First-principles data

[RPBE on rescaled r2SCAN geometries] Mo (space group Im-3m), pair of Mn atoms, each substituting for Mo,, 108-site supercell, 2.78 Å apart, on lattice sites 2.73 Å apart, sharing no host neighbours, parallel moments (remark: the same calculation in r2SCAN missed its lab check on indium's pairs in Cu and Ag; the functionals find different magnetic states): E_bind (> 0 attractive, < 0 repulsive) = 0.079 eV
[binary-encounter-Bethe (BEB) theory on G0W0 levels//ωB97X-D3(BJ)] gaseous In(OH)2, name: dihydroxoindium (remark: not checked against measurements): ionization rate constant Kiz for Maxwellian electrons at Te = 2 eV = 2.5e-16 m³/s, ionization rate constant Kiz for Maxwellian electrons at Te = 3 eV = 1.9e-15 m³/s, ionization rate constant Kiz for Maxwellian electrons at Te = 5 eV = 1.1e-14 m³/s, ionization rate constant Kiz for Maxwellian electrons at Te = 10 eV = 5.7e-14 m³/s
[HSE06-D3(BJ)//r2SCAN+rVV10] α-AlF3(01-12) at the hexacoordinated surface site, reaction Al(OH)3* → Al vacancy + Al(OH)3(g) at a top Al atom (originally bonded to 6 F), 1.92 nm² supercell (remark: not checked against measurements; a state may be metastable): desorption energy of the volatile etch product = 6.35 eV
[PBEsol ΔSCF on r2SCAN+rVV10 geometries] Co(0001) (clean surface), C atom (bonded to H and 2 C, and to 3 Co of the surface; one of 2 alike) of intact adsorbed Mo(C6H6)2, surface concentration Γ = 1.19 nm⁻² (remark: its lab check passed, but had no case like this; partly dissociated, with a bond stretched by over 18%): BE(C 1s) relative to the Fermi edge with single-line experimental calibration = 284.75 eV
[rev-vdW-DF2] H diffusion in bulk Cu (remark: the same calculation in r2SCAN missed its lab check): excess energy of H on a substitutional site over the most favorable H configuration there = 0.91 eV, energy of the H interstitial relative to the lowest-energy H configuration there = 0.00 eV
[HSE06 (partly with r2SCAN force constants) + T-matrix] α-Ga2O3 (space group R-3c), Sb on Ga's site, neutral (remark: not checked against measurements): first (lowest) phonon-scattering resonance frequency, from phase shifts, whether sharp or broad = 3.1 THz
[ωB97M-V/SMD//B3LYP-D4] TS4 of Si-N bond breaking in SiF3-NHSiF3 (SiN_x cluster model) by H3PO4 in water, 3 further explicit waters, etchant at 1 mol/L, associative path; at this point: Si-N breaks and H transfer: IAO charge on the central Si atom = 2.01 e, IAO atomic charge on the departing N atom = -1.06 e
[rev-vdW-DF2] an antiparallel bilayer of Bi2Te3 sliding from AbCaB CbAcB to AbCaB AcBaC stacking, sites lettered from the bottom, anions in capitals (remark: not checked against measurements): lattice const. (fixed to the 1L value) = 4.378 Å, change in electrostatic potential difference across the slab (vacuum above minus vacuum below) = -118.9 mV, switchable P_2D (half the absolute change in vertical dipole per area) = 0.527 pC/m, single-layer 2D elastic constant C11 = 55.7 N/m, single-layer 2D elastic constant C12 = 14.8 N/m
[r2SCAN with semicore states] amorphous ternary oxide containing indium and gallium in a mole ratio of 1 to 1, O atom (bonded to 2 In and 1 Ga at 1.85 to 2.22 Å), defect-free, melt-quenched sample 7 (remark: such values missed their lab check; a learned potential made the glass): C_Q (e²qQ/h) of ¹⁷O = 4.55 MHz
[HSE06] GaN, Zn_{Ga}–F_{N} center, most stable configuration of each charge state (remark: not checked against measurements): change in defect formation energy at -1.5% volumetric strain under hydrostatic deformation, charge state -1, Fermi level at the VBM = 122 meV, change in defect formation energy at -2% biaxial strain in the (001) plane for charge state -1, with the Fermi level at the VBM = -32 meV, change in defect formation energy at -1% strain under uniaxial stress along [100] for charge state -1, most favorable orientation, Fermi level at the VBM = -98 meV, change in defect formation energy at +1% strain under uniaxial stress along [100] for charge state -1, most favorable orientation, Fermi level at the VBM = -88 meV
[CCSD(T)//ωB97X-D3(BJ)] the gas-phase dissociative electron attachment e⁻ + Co(CO)(NO)(CNMe) → Co(NO)(CNMe)⁻ + CO, CNMe: methyl isocyanide (remark: not checked against measurements; some of this molecule's thresholds have a large triples correction): thermochemical threshold at 0 K = 0.64 eV
[rev-vdW-DF2] Al(CH3O)(CH3)2/D0_23-ZrAl3(110) (Al-terminated) (remark: this method missed its lab check; some starts fell apart, so it may be short-lived): E_ads (negative if bound) = -1.94 eV, ΔEf [Al(s), CH4(g), H2O(g), H2(g) reference] = -0.29 eV
[HSE06 on r2SCAN geometries] amorphous ternary oxide containing gallium and zinc in a mole ratio of 5 to 1, O atom (bonded to 2 Ga and 1 Zn; 3.24 Å from the defect) at an O vacancy (charge 0; the missing O was bonded to 2 Ga and 1 Zn; nearest metals Ga at 1.3 Å, Zn at 1.8 Å, Ga at 2.4 Å, Ga at 2.9 Å and Zn at 3.5 Å) (remark: such values missed their lab check; a learned potential made the glass): C_Q (e²qQ/h) of ¹⁷O = 6.09 MHz
[DD-PBE0 on HSE06 geometries] HfO2 (space group Pca21), C on O's site next to C on O's site, charge +1, spin 1/2, on the O site with 4 Hf at a mean 2.18 Å and the O site with 4 Hf at a mean 2.18 Å, about C1 symmetry (remark: the electron may be partly the host's own): total net spin on carbon atoms = 0.55 electrons, total net spin on hafnium atoms = 0.26 electrons, total net spin on oxygen atoms = 0.19 electrons
[r2SCAN on r2SCAN+rVV10 geometries] MoS2 (2H polytype, P63/mmc) containing 7.7×10²⁰ Ge atoms per cm³ on 2.08% of its S lattice sites, ordered uncharged dopants in a bulk layered crystal, r2SCAN+rVV10-optimized lattice of the undoped material, spin-orbit effects ignored (remark: not checked against measurements; the valence band edge is ill-defined): doping-induced shift of the lowest sublevel of the split valence band edge = -0.231 eV, spectral weight w of the lowest-lying state split from the VB edge = 40 %, ΔE on doping of the 2nd-lowest split VBM level = 0.289 eV, share of the valence-band-edge spectral weight in the second-lowest split level = 57 %
[ωB97X-D3(BJ)] gaseous RhH(Me-amd)(SiHCl2)(CO), Me-amd: N,N'-dimethylacetamidinate: permanent electric dipole moment (μ) = 3.89 D